First-principles data

With optB88-vdW//rev-vdW-DF2, we obtain for the dissociation of adsorbed CoCl2 into adsorbed CoCl and Cl on CH3-precovered Al/Co-terminated CoAl(110) (6.6 CH3/nm²) (0.91 nm² cell) (remark: this method puts whole depositions too far uphill; the layer rearranges into a higher form than its reference, and a lower one may exist) a reaction energy (each species adsorbed separately) of -0.15 eV.

With rev-vdW-DF2//r2SCAN+rVV10, we obtain for the etch step (*Si)2SiCl2 + Br(g) → (*Si)SiBrCl2 + *Si• (Br• breaking the Si-Si back bond; once the site has reacted with 1 Cl2) on Si(100)-(2×1):Cl with one Cl on each dimer atom (1.18 nm² cell) (remark: not checked against measurements; includes the strain of a crowded layer; the path was followed in a higher electronic state; without the halogen atom's spin-orbit coupling) a reaction energy (from the separated reactants to the product) of -1.76 eV.

With r2SCAN+rVV10//rev-vdW-DF2, we obtain for the SiH4* → SiH3* + H* step on Co/Si-terminated CoSi(100) carrying 3.2 preadsorbed N,N'-dimethylacetamidinate (Me-amd) ligands per nm² (1.56 nm² cell, Me-amd: N,N'-dimethylacetamidinate) (remark: not checked against measurements; it may split as it lands; the layer rearranges into a lower form than its reference; the layer has a lower arrangement that the search missed; the slab's lower magnetic state isn't used) a reaction energy (each species adsorbed separately) of -0.26 eV.

Calculations on the reaction H2 → H* + H* (dissociative adsorption) on clean Nb(110) (1.23 nm² cell) with r2SCAN+rVV10 (remark: not checked against measurements) yield a reaction energy (from the separated reactants to the product) of -1.99 eV and a reaction energy (from the separated reactants to the product, at the best site found) of -2.11 eV.

Calculations on the etch step (*Ge)Ge(OH)3 + HF(g) → *GeH + GeF(OH)3(g) (HF breaking the last Ge-Ge back bond; once the site has reacted with 2 H2O) on Ge(111) with a single hydrogen atom chemisorbed on each first-layer germanium atom (1.25 nm² cell) with HSE06-D3(BJ)//r2SCAN+rVV10 (remark: not checked against measurements; may include the relief of strain in an etched pit) yield a reaction energy (from the separated reactants to the separated products) of -0.17 eV, a reaction energy (from the separated reactants to the adsorbed products, before desorption) of -0.65 eV and a desorption energy of the gaseous product of 0.48 eV.

Calculations on the reaction O-VO(OiPr)2* → O-VO(OH)(OiPr)* + MeCH=CH2 (alkene elimination; following O-H* + VO(OiPr)3 → O-VO(OiPr)2* + iPrOH; the grafted V is bonded to one O of the surface) on SiO2(101) surface (α-cristobalite) bearing 4.9 OH/nm² as single silanols (1.63 nm² cell) with HSE06-D3(BJ)//r2SCAN+rVV10 (remark: not checked against measurements) yield a reaction energy (to the separated products) of 1.28 eV, a reaction energy (to the separated products, at the best site found) of 1.03 eV, a reaction energy (to the adsorbed products, before desorption) of 0.75 eV and a desorption energy of the gaseous product of 0.53 eV.

Calculations on the reaction AlH(Me-amd)* → Al(Me-amd)* + H* on Al-terminated Ni2Al3(10-11) (Me-amd: N,N'-dimethylacetamidinate) with rev-vdW-DF2 (remark: this method puts whole depositions too far uphill) yield a reaction energy (each species adsorbed separately) of 0.17 eV.

With optB88-vdW//rev-vdW-DF2, we obtain for the reaction SiClN(CH3)2* → SiN(CH3)2* + Cl* on Ni/Si-terminated NiSi(010) (axes b < a < c) (remark: not checked against measurements) a reaction energy (each species adsorbed separately) of 0.12 eV.

Calculations on the ligand transfer F* + Al(CH3)3 → CH3* + AlF(CH3)2, which hands CH3 to a top Al atom (originally bonded to 3 O and 3 F; already with 1 CH3 in place of as many F) on fluorinated α-Al2O3 (0001) surface with an F coverage of 15.3 nm⁻² (1.37 nm² cell) with HSE06-D3(BJ)//r2SCAN+rVV10 (remark: not checked against measurements; a surface atom is also pulled from its site; other bonds change too; the product has a lower form) yield a reaction energy (from the separated reactants to the separated products) of 2.73 eV and a desorption energy of the gaseous product of 2.42 eV.

Calculations on the reaction SiH4* → SiH3* + H* on Si-terminated CoSi2(111) precovered with 1.3 iPr-amd per nm² (1.49 nm² cell, iPr-amd: N,N'-diisopropylacetamidinate) with optB88-vdW//rev-vdW-DF2 (remark: not checked against measurements) yield a reaction energy (each species adsorbed separately) of -0.60 eV.

With r2SCAN+rVV10//rev-vdW-DF2, we obtain for dissociation of adsorbed CH2C(CH)CH2 into CH2C(C)CH2* and H* on Al-terminated NiAl(100) (remark: not checked against measurements) a reaction energy (each species adsorbed separately) of 0.46 eV.

Calculations on the reaction Al(CH3CH(CH2)CH3)2(acac)* → Al(CH3CH(CH2)CH3)(acac)* + CH3CH(CH2)CH3* on Al/Cu-terminated θ-CuAl2(101) (acac: acetylacetonate) with RPBE//rev-vdW-DF2 (remark: this method puts whole depositions too far uphill) yield a reaction energy (each species adsorbed separately) of -0.83 eV.

With RPBE//rev-vdW-DF2, we obtain for N2O(ads) → N2(ads) + O(ads) on Mo(110) at a Cl precoverage of 8.9 nm⁻² (1.12 nm² cell) (remark: not checked against measurements; the layer rearranges into a higher form than its reference, and a lower one may exist; an adsorbed state may be short-lived) a reaction energy (each species adsorbed separately) of -3.32 eV.

Calculations on the reaction Hf(NH2)CpCl* → Hf(HCl)Cp(NH)* on Hf/N-terminated HfN(100) with RPBE//rev-vdW-DF2 (remark: this method puts whole depositions too far uphill) yield a reaction energy (each species adsorbed separately) of 3.19 eV.

With PBE0-D3(BJ) on r2SCAN+rVV10 geometries, we obtain for the reaction In-O + H2S → In-SH + H-O of one molecule with one In-O bond in amorphous InGaZnO4 (at one 2.19 Å bond picked as typical, with the attacked In bonded to 6 O, and the leaving O to 4 In at angles of 108°, 112° and 139° to the bond) (remark: the same calculation in r2SCAN+rVV10 missed its lab check on reaction energies; a learned potential made the glass; other bonds change too; the search is unsure in glasses with a metal; the attacked bond doesn't fully break) a reaction energy (from the free gas and the empty glass, negative if favourable) of 1.89 eV.

With r2SCAN+rVV10//rev-vdW-DF2, we obtain for the Ru(C2H5)Cl3* fragmentation step giving RuCl3* + C2H5* on a RuAl(110) slab with an Al/Ru mixed termination (remark: this method puts whole depositions too far uphill; the slab's lower magnetic state isn't used) a reaction energy (each species adsorbed separately) of 0.28 eV.

Calculations on the reaction Si2H6* → 2 SiH3* on Si-terminated IrSi(011) (axes b < a < c) precovered with 8.9 Cl per nm² (1.57 nm² cell) with RPBE//rev-vdW-DF2 (remark: not checked against measurements) yield a reaction energy (each species adsorbed separately) of -0.69 eV.

With RPBE//rev-vdW-DF2, we obtain for the reaction Zr(cyclo[C(CH3)CHCCHCH])(MeCp)* → Zr(MeCp)* + cyclo[C(CH3)CHCCHCH]* on Al-terminated D023-ZrAl3(110) (remark: this method puts whole depositions too far uphill; an adsorbate's ring lies on the surface, and has nearly left its metal) a reaction energy (each species adsorbed separately) of -0.12 eV.

Calculations on the elementary step *CH3Br → *CH3 + *Br on tetragonal-phase MoSi2(110) with mixed Mo/Si termination with rev-vdW-DF2 (remark: not checked against measurements) yield a reaction energy (each species adsorbed separately) of -1.13 eV.

Calculations on the reaction Ge-Ge + H2S → Ge-SH + H-Ge of one molecule with one Ge-Ge bond in glassy GeSe (at one 2.59 Å bond picked for a low transition state, with the attacked Ge bonded to 3 Se and 1 Ge, and the leaving Ge to 2 Se and 2 Ge at angles of 95°, 100° and 168° to the bond) with PBE0-D3(BJ) on r2SCAN+rVV10 geometries (remark: the same calculation in r2SCAN+rVV10 missed its lab check on reaction energies; a learned potential made the glass; other bonds change too) yield a reaction energy (from the free gas and the empty glass, negative if favourable) of 0.32 eV.

With optB88-vdW//rev-vdW-DF2, we obtain for the reaction cyclo[C(CH)CCHCHCH]* → cyclo[CCCHCHCH]* + CH* on Si-terminated ZrSi2(021) (axes c < a < b) (remark: not checked against measurements) a reaction energy (each species adsorbed separately) of 0.13 eV.

Calculations on the etch step HCl(g) → Cl (on 2 Sr) + H (on 1 OH), with the surface's Sr-O parted (HCl splitting its H-Cl bond, starting over Sr and O) on hydroxylated tetragonal SrTiO3(001), SrO-ended, with 3.3 OH that bridge two Sr and 3.3 lattice OH per nm² (1.21 nm² cell) with HSE06-D3(BJ)//r2SCAN+rVV10 (remark: not checked against measurements; the surface is metastable, as it has a lower form) yield a reaction energy (from the separated reactants to the product) of -1.81 eV and an energy of the same dissociation (from the separated reactants to its lowest product found, which may be bonded otherwise than in the equation) of -2.22 eV.

Calculations on the cleavage of CH3OH* into CH3O* and H* on the (10-15) face of ruthenium predosed with 2.4 Me-amd per square nanometre (1.69 nm² cell, Me-amd: N,N'-dimethylacetamidinate) with r2SCAN+rVV10//rev-vdW-DF2 (remark: not checked against measurements) yield a reaction energy (each species adsorbed separately) of -0.71 eV.

Calculations on the reaction Si-O + HBr → Si-Br + H-O of one molecule with one Si-O bond in FSG (SiOF) with 7 at.% F (modeled as Si36F8O68) (at one 1.62 Å bond picked for a low transition state, with the attacked Si bonded to 1 F and 3 O, and the leaving O to 2 Si at an angle of 122° to the bond) with r2SCAN on r2SCAN+rVV10 geometries (remark: the same calculation in r2SCAN+rVV10 missed its lab check on reaction energies; the glass is a bond-switching model; the attacked bond doesn't fully break) yield a reaction energy (from the free gas and the empty glass, negative if favourable) of 0.84 eV.